Computed values

MACE-MPA-0 (machine-learned potential) run on rhombohedral WCu5 (R-3c, #167) finished: formation energy = 0.3 eV/atom
PBE run on CaHBO3 (P21/c) finished: calculated E_gap = 5.0 eV
PBE run on monoclinic Ge5Si9 (C2, #5), +1.6% (001) biaxial strain, out-of-plane dimension fixed (remark: doubtful) finished: strain energy per atom = 6.421 meV per atom
PBE run on orthorhombic ordered W0.5Mo0.5 (Cmmm, #65), (001) in-plane biaxial strain of -2.4% finished: a-axis length = 3.099 Å, unit cell dimension b = 4.393 Å, cell length c = 4.576 Å, ρ = 14.92 g cm⁻³, mean nearest-neighbour distance = 2.688 Å, min. Mo–1NN distance = 2.688 Å
PBEsol run on monoclinic Ag2GeTe3 (Cc, #9) finished: a-axis length = 7.553 Å, unit cell dimension b = 13.32 Å, cell length c = 7.595 Å, ρ = 6.146 g cm⁻³, mean nearest-neighbour distance = 2.649 Å, cell angle beta (conventional cell) = 108.4 degrees
PBEsol run on trigonal SnSi5C6 (P31m, #157) finished: B0 = 206 GPa
PBE run on rhombohedral AuInSbCl (R3m, #160), at a pressure of 1.5 GPa finished: mean atomic volume = 27 Å3/atom
PET-OMAD-S (machine-learned potential) run on monoclinic ordered Zr0.5Ti0.5SnS4 (C2/m, #12), (001) in-plane biaxial strain of -2.4% finished: mean atomic volume = 21 Å3/atom